Computed values

TiNb2Pt (P42/mmc), Hf substituting for Ti, 1 in 8 by PBEsol => average DOS within approximately ±0.4 eV of the Fermi level 0.871 states/eV per atom
CaAuZn2Ge (I4mm), neutral vacancy on the Au sublattice, 25-atom cell by WC => average DOS within approximately ±0.4 eV of the Fermi level 0.352 states/eV per atom
ordered SrAu2In0.5Ga1.5 (P-4m2), neutral vacancy on the Ga sublattice (4-fold site), 30-atom cell by r²SCAN+SOC => average DOS within approximately ±0.4 eV of the Fermi level 0.437 states/eV per atom
Y3NiAl3Ge2 (P31m), neutral Ge antisite on the Al site, 27-atom cell by r2SCAN => average DOS within approximately ±0.4 eV of the Fermi level 0.411 states/eV per atom
Ti2MnIr2NiAl2 (P-4m2), Pt replacing Ir (site 1 of 2), 1 in 8 by r²SCAN+SOC => average DOS within approximately ±0.4 eV of the Fermi level 0.378 states/eV per atom
ordered YCu2Ga0.5Al1.5 (P-4m2), Si replacing Ga, 1 in 4 by HSE06 => average DOS within approximately ±0.4 eV of the Fermi level 0.388 states/eV per atom
V2MoRu (P4/mmm), Ir substituting for Ru, 1 in 8 by r2SCAN => average DOS within approximately ±0.4 eV of the Fermi level 0.660 states/eV per atom
Sr3Ga2As4 (C2/m), Cd replacing Ga, 1 in 6 by SG4 => average DOS within approximately ±0.4 eV of the Fermi level 0.200 states/eV per atom
YB6 (Pm-3m) by LDA => average DOS within approximately ±0.4 eV of the Fermi level 0.121 states/eV per atom
Ba4Rh2Ag (I-42d) by r2SCAN => average DOS within approximately ±0.4 eV of the Fermi level 0.485 states/eV per atom
Ti2NbCo3 (Imma) by r²SCAN+rVV10 => average DOS within approximately ±0.4 eV of the Fermi level 0.722 states/eV per atom
Hf3Co3Ga (Cmcm) by vdW-DF2 => average DOS within approximately ±0.4 eV of the Fermi level 0.825 states/eV per atom
Zr4AgZn (P4/mmm), neutral Zn antisite on the Zr site (13-fold site), 24-atom cell by BEEF-vdW => average DOS within approximately ±0.4 eV of the Fermi level 0.782 states/eV per atom
Ga5Al7 (C2/m) by OFR2 => average DOS within approximately ±0.4 eV of the Fermi level 0.399 states/eV per atom
NbRu2RhAl2 (P4mm), Ag replacing Ru (14-fold site), 1 in 8 by PBEsol => average DOS within approximately ±0.4 eV of the Fermi level 0.578 states/eV per atom
Ti2Nb5Mo (I4/mmm) by WC => average DOS within approximately ±0.4 eV of the Fermi level 1.475 states/eV per atom